According to HSE06, Mn on La's site in hexagonal La2O3 (space group P-3m1) (charge +1, spin 3/2, about Cs symmetry, nucleus: La with 7 O at 2.32 to 2.71 Å, 3.36 Å from the atom with the most spin, mean of 3 alike) (remark: hardly checked against measurements for such a metal; this charge is never the stable one; the isotropic part lacks core polarization) has a ¹³⁹La A-tensor principal component (smallest in magnitude) of 12.7 MHz, a middle eigenvalue of the ¹³⁹La hyperfine interaction tensor (ordered by absolute value) of 13.4 MHz and a principal ¹³⁹La hyperfine coupling of largest magnitude of 17.0 MHz.